DFT results

At the LDA (VWN) level, trigonal SrPb₅Te₆ (space group #162) (remark: doubtful: it includes the strain energy of another functional's geometry) shows an alloy formation enthalpy from the P63/mmc parent compounds SrTe and PbTe of 1.203 meV atom⁻¹.